DFT results

Compound	Space group	System	Method	Remark	Result
tungsten mononitride (WN)	Pm-3m, cubic	sulfur hopping between interstitial positions, S_N at rest (N ejected), p(S2) = 1 bar, infinite dilution, compound formation suppressed	RPBE + harmonic transition-state theory on rescaled r2SCAN geometries and vibrations	not checked against measurements; the lowest interstitial has a host atom off its site, which may take a high barrier to reach; in the undisturbed crystal it would dissolve less, bind to vacancies more strongly and perhaps move faster; one saddle of the network is mostly a move of host atoms, with an assumed prefactor; a lower path may have been missed	log10 P (permeability in atoms/m/s, T = 100 °C) -75.2; log10 P (permeability in atoms/m/s, T = 400 °C) -34.0; log10 P (permeability in atoms/m/s, T = 800 °C) -14.8
niobium disilicide (NbSi2)	P6222, hexagonal	oxygen hopping between interstitial positions, parallel to the (001) plane, where diffusion is fastest, p(O2) = 1 bar, dilute limit, compound formation neglected	r2SCAN+rVV10 + harmonic transition-state theory on rescaled r2SCAN geometries and vibrations	not checked against measurements; reaching this path from the most stable site may cost more	log10 P (permeability in atoms/m/s, T = 800 °C) 16.9
molybdenum disilicide (MoSi2)	I4/mmm, tetragonal	fluorine hopping between interstitial positions, parallel to the (001) plane, where diffusion is fastest, p(F2) = 1 bar, dilute limit, compound formation neglected	r2SCAN+rVV10 + harmonic transition-state theory on rescaled r2SCAN geometries and vibrations	not checked against measurements	log10 P (permeability in atoms/m/s, T = 100 °C) -20.7; log10 P (permeability in atoms/m/s, T = 400 °C) -3.3; log10 P (permeability in atoms/m/s, T = 800 °C) 4.8
Ru2Al3	I4/mmm, tetragonal	boron hopping between interstitial positions, direction of maximum diffusivity, lying in (001), in 1 bar B2H6 + 1 bar H2, extrapolated from the dilute limit ignoring compound formation	RPBE + harmonic transition-state theory on rescaled r2SCAN geometries and vibrations	not checked against measurements; beyond the dilute limit, so only a formal value	log10 P (permeability in atoms/m/s, T = 400 °C) 8.1; log10 P (permeability in atoms/m/s, T = 800 °C) 15.4
tantalum hemicarbide (Ta2C)	P-3m1, trigonal	boron hopping between interstitial positions, direction of maximum diffusivity, lying in (001), in 1 bar B2H6 + 1 bar H2, extrapolated from the dilute limit ignoring compound formation	PBEsol + harmonic transition-state theory on rescaled r2SCAN geometries and vibrations	not checked against measurements; one saddle of the network is mostly a move of host atoms, with an assumed prefactor; a lower path may have been missed; beyond the dilute limit, so only a formal value	log10 P (permeability in atoms/m/s, T = 100 °C) -21.9; log10 P (permeability in atoms/m/s, T = 400 °C) 0.3; log10 P (permeability in atoms/m/s, T = 800 °C) 10.7
nickel (Ni)	Fm-3m, cubic	sulfur hopping between interstitial positions, ferromagnetic state, S2 pressure of 1 bar, extrapolated from the dilute limit, ignoring compound formation	r2SCAN + harmonic transition-state theory on rescaled RPBE geometries and vibrations	not checked against measurements; this functional tends to overestimate metals' moments	log10 P (permeability in atoms/m/s, T = 100 °C) -22.1; log10 P (permeability in atoms/m/s, T = 400 °C) -4.1; log10 P (permeability in atoms/m/s, T = 800 °C) 4.4
tantalum (Ta)	Im-3m, cubic	helium hopping between interstitial positions, helium pressure of 1 bar, dilute limit assumed, ignoring compound formation	PBEsol + harmonic transition-state theory on rescaled r2SCAN geometries and vibrations	not checked against measurements; rough, as the barrier is comparable to kT	log10 P (permeability in atoms/m/s, T = 100 °C) -31.0; log10 P (permeability in atoms/m/s, T = 400 °C) -10.0; log10 P (permeability in atoms/m/s, T = 800 °C) -0.2
zirconium diboride (ZrB2)	P6/mmm, hexagonal	chlorine hopping between interstitial positions, along the fastest direction [001], p(Cl2) = 1 bar, assuming a dilute solution and no compound formation	r2SCAN + harmonic transition-state theory	not checked against measurements	log10 P (permeability in atoms/m/s, T = 100 °C) -147.2; log10 P (permeability in atoms/m/s, T = 400 °C) -73.8; log10 P (permeability in atoms/m/s, T = 800 °C) -39.7
Ti5Si3	P63/mcm	Cl migration by the interstitial mechanism, in the fastest direction, along [001], under 1 bar each of HCl and H2, as if the solution stayed dilute and no compound formed	r2SCAN+rVV10 + harmonic transition-state theory on rescaled r2SCAN geometries and vibrations	not checked against measurements; one saddle of the network is mostly a move of host atoms, with an assumed prefactor; beyond the dilute limit, so only a formal value	log10 P (permeability in atoms/m/s, T = 100 °C) -11.4; log10 P (permeability in atoms/m/s, T = 400 °C) 1.0; log10 P (permeability in atoms/m/s, T = 800 °C) 6.7